Computed values

LaRhCu (Pnma), (210) surface, slab: large by BEEF-vdW, on RPBE's structures => energy of adsorption E<sub>ad</sub> of carbon at the BEEF-vdW level 2.61 eV
tetragonal Ni<sub>4</sub>Zr<sub>2</sub>HfSb<sub>4</sub>(110) slab (P-42m), slab: large by BEEF-vdW, on RPBE's structures => energy of adsorption E<sub>ad</sub> of carbon at the BEEF-vdW level 2.52 eV, CH<sub>3</sub> adsorption energy (BEEF-vdW) 0.02 eV, BEEF-vdW adsorption energy of C relative to that of CH<sub>3</sub> 2.50 eV
hexagonal RhScGe(11-21) slab (P-62m) by BEEF-vdW, on RPBE's structures => energy of adsorption E<sub>ad</sub> of carbon at the BEEF-vdW level 2.35 eV, CH<sub>3</sub> adsorption energy (BEEF-vdW) 0.15 eV, BEEF-vdW adsorption energy of C relative to that of CH<sub>3</sub> 2.20 eV
monoclinic Ir<sub>2</sub>La<sub>2</sub>Si(11-1) slab (C2/c), slab: large by BEEF-vdW, on RPBE's structures => energy of adsorption E<sub>ad</sub> of carbon at the BEEF-vdW level 1.88 eV, energy of adsorption E<sub>ad</sub> of oxygen at the BEEF-vdW level -2.56 eV, ΔE_C* − ΔE_O* from BEEF-vdW 4.438 eV
orthorhombic PdBaGe<sub>2</sub>(001) slab (Pmmn) by BEEF-vdW, on RPBE's structures => energy of adsorption E<sub>ad</sub> of carbon at the BEEF-vdW level 3.96 eV, CH<sub>3</sub> adsorption energy (BEEF-vdW) 0.77 eV, BEEF-vdW adsorption energy of C relative to that of CH<sub>3</sub> 3.19 eV
skutterudite-type NiSb<sub>3</sub>(100) slab by BEEF-vdW, on RPBE's structures => energy of adsorption E<sub>ad</sub> of carbon at the BEEF-vdW level 3.46 eV, CH<sub>3</sub> adsorption energy (BEEF-vdW) 0.52 eV, BEEF-vdW adsorption energy of C relative to that of CH<sub>3</sub> 2.94 eV